Within DFT (r2SCAN), the (100) surface of RbHS [Cmcm] (4.9 Å film) is found to have a calculated E<sub>gap</sub> of 3.65 eV.

Within hybrid DFT (HSE06), trigonal LiBaBiCl<sub>6</sub> (lithium barium bismuth chloride) [P312] is found to have a calculated E<sub>gap</sub> of 4.95 eV.

Within optPBE-vdW, tetragonal ordered Tl<sub>2</sub>Cd<sub>0.5</sub>Hg<sub>0.5</sub>SiTe<sub>4</sub> [P-42m] is found to have a calculated E<sub>gap</sub> of 0.70 eV.

tetragonal intermetallic PdNi<sub>2</sub>Al<sub>3</sub> [P4/mmm] was studied in HSE03, where its calculated E<sub>gap</sub> equals 0.00 eV.

Within SG4, a (100) slab of orthorhombic YCoGe<sub>2</sub> (yttrium cobalt germanide) [Cmcm] (film thickness 6.1 Å) is found to have a calculated E<sub>gap</sub> of 0.00 eV.

monoclinic MgAg<sub>2</sub>GeSe<sub>4</sub> [C2] was studied in hybrid DFT (HSE06), where its calculated E<sub>gap</sub> equals 1.60 eV.

Within mBEEF, the (110) surface of Sr2Cu [I4/mmm] (8.0 Å film) is found to have a calculated E<sub>gap</sub> of 0.00 eV.

Within PBEsol+SOC, a (100) slab of tetragonal NpRu<sub>2</sub>Si<sub>2</sub> (neptunium ruthenium silicide) [I4/mmm] (film thickness 4.1 Å) is found to have a calculated E<sub>gap</sub> of 0.00 eV.

Within DFT-LDA, trigonal Ti<sub>3</sub>VC<sub>2</sub>Sb<sub>2</sub> [P3m1] is found to have a calculated E<sub>gap</sub> of 0.00 eV.

Within TM, LaPt2Zn4 [P42/mnm] is found to have a calculated E<sub>gap</sub> of 0.00 eV.

Within hybrid DFT (HSE06), a (100) slab of tetragonal intermetallic MgPtIn [I4mm] (film thickness 13.9 Å) is found to have a calculated E<sub>gap</sub> of 0.00 eV.

Within HISS, the (10-11) surface of TiAg2 [P6/mmm] (8.9 Å film) is found to have a calculated E<sub>gap</sub> of 0.00 eV.

tetragonal ordered Sr<sub>0.75</sub>Ca<sub>0.25</sub>S [P4/mmm] was studied in DFT (r2SCAN), where its calculated E<sub>gap</sub> equals 2.88 eV.

A (010) slab of monoclinic Tl<sub>5</sub>F<sub>3</sub>Br<sub>2</sub> [C2/m] (film thickness 6.4 Å) was studied in hybrid DFT (HSE06), where its calculated E<sub>gap</sub> equals 3.16 eV.

Within hybrid DFT (HSE06), a (100) slab of tetragonal Tl<sub>2</sub>MnSnTe<sub>4</sub> (thallium manganese tin telluride) [I-42m] (film thickness 12.6 Å) (remark: not the ground state) is found to have a calculated E<sub>gap</sub> of 1.24 eV.

orthorhombic NaCdAs (sodium cadmium arsenide) [Pnma] was studied in PBEsol+D3(BJ), where its calculated E<sub>gap</sub> equals 0.00 eV.

A (100) slab of monoclinic YFeF<sub>6</sub> (yttrium iron fluoride) [C2/m] (film thickness 7.9 Å) was studied in hybrid DFT (HSE06), where its calculated E<sub>gap</sub> equals 2.45 eV.

Within PBEsol+D3(BJ), a (010) slab of monoclinic CdGePAs [Cc] (film thickness 4.1 Å) is found to have a calculated E<sub>gap</sub> of 1.05 eV.

Within DFT (PBEsol), the (001) surface of Bi3GaO6 [P21/c] (8.1 Å film) is found to have a calculated E<sub>gap</sub> of 2.50 eV.

Within r²SCAN+SOC, a (101) slab of tetragonal MgIn<sub>2</sub>Se<sub>4</sub> (magnesium indium selenide) [I-42m] (film thickness 5.2 Å) is found to have a calculated E<sub>gap</sub> of 1.79 eV.

A (110) slab of tetragonal intermetallic AgCu<sub>4</sub> [I4/mmm] (film thickness 3.8 Å) was studied in DFT (r2SCAN), where its calculated E<sub>gap</sub> equals 0.00 eV.

The (11-20) surface of Ba2NiCu [R3m] (4.3 Å film) was studied in r²SCAN+rVV10, where its calculated E<sub>gap</sub> equals 0.00 eV.

Within hybrid DFT (HSE06), a (100) slab of tetragonal CsAuH<sub>3</sub> (cesium gold hydride) [I4/mmm] (film thickness 9.3 Å) is found to have a calculated E<sub>gap</sub> of 4.09 eV.

A (110) slab of tetragonal intermetallic V<sub>3</sub>Ag<sub>2</sub> [I4/mmm] (film thickness 8.5 Å) was studied in r²SCAN+SOC, where its calculated E<sub>gap</sub> equals 0.00 eV.